DFT results

We ran HSE06 on B4N2PAs (Cm, monoclinic) (at the lattice parameters of B4N2PSb) and found that its density of states within about 0.2 eV of the Fermi level is 0.147 states/eV per atom. We ran PBEsol on YPd2Sn2 (P4/nmm) and found that its density of states within about 0.2 eV of the Fermi level is 0.521 states/eV per atom.